Calculated properties

cobaltous fluoride (space group P4_2/mnm) was studied in a study of an altermagnet's splitting in HSE06 (with r2SCAN+U's k-mesh correction) (remark: from a coarse k-mesh), where its average altermagnetic spin splitting (HSE06) equals 0.021 eV.

Within r2SCAN, CaOZr (space group R3m) is found to have a mean atomic volume of 17.2 A^3/atom.

Within r2SCAN, CaAg4MgO4 (space group P-3m1) is found to have a mean atomic volume of 13.2 A^3/atom.

Within r2SCAN, HMn3Pt (space group P-4m2) is found to have a shear modulus of elasticity of 58 GPa and a Young modulus of 149 GPa.

OPb3Se3Sr (space group P4/mmm) was studied in r2SCAN+rVV10, where its theoretical density equals 7.43 g/cm³, its decomposition energy (negative if stable) equals 256 meV/atom, its E_coh per atom equals 3.78 eV/atom and its DOS at the Fermi level equals 0.00 per eV per atom.

Within r2SCAN+rVV10, RuSbTe4 (space group P2/m) is found to have a formation energy from the elements of -0.21 eV/atom.

CoNiSn (space group P63/mmc) was studied in r2SCAN, where its net spin moment equals 0.00 μB/atom.

Within r2SCAN+U, Y2W2O7 (space group Imma) is found to have a net spin moment of 0.18 μB/atom.

Within r2SCAN, BiSSb (space group P3m1) is found to have a net spin moment of 0.00 μB/atom.

Within r2SCAN, FO4Sr2V (space group P2_1/c) is found to have a theoretical density of 4.00 g/cm³, a decomposition energy (negative if stable) of 84 meV/atom and an E_coh per atom of 5.83 eV/atom.

anhydrous calcium sulfate (space group P3_121) was studied in r2SCAN, where its calculated bandgap energy equals 6.31 eV.

Within r2SCAN, AgNbO5Ti (space group Cm) is found to have a net spin moment of 0.00 μB/atom.

F6FeNb2O6Ta (space group R-3) was studied in r2SCAN+U+rVV10, where its formation energy from the elements equals -3.04 eV/atom.

Within r2SCAN+DMFT at 600 K with a fixed double counting, paramagnetic, Bi2Co2Pd (space group I4/mmm) (double counting: fixed, bands: r2scan, kelvin: 600) is found to have a paramagnetic DMFT band gap of 0.0 eV, a largest long-time local moment (z component, paramagnetic DMFT) of 0.96 Bohr magnetons and a largest DMFT instantaneous local moment m_inst along the spin quantisation axis of 1.63 Bohr magnetons.

O4Ra2Si (space group C2/m) was studied in r2SCAN, where its net spin moment equals 0.00 μB/atom.

CoMnNaRbSe3 (space group Cmc2_1) was studied in r2SCAN, where its net spin moment equals 0.00 μB/atom.